Computed values

When monoclinic CaN6 (#11) is calculated with HSE06+BSE, the Eb (lowest direct exciton) is 1.977 eV and the refractive index at λ = 589 nm from the Bethe–Salpeter equation is 1.866. When ScICl (C2/m) is calculated with rev-vdW-DF2, the average volume per atom is 27.3 A^3/atom.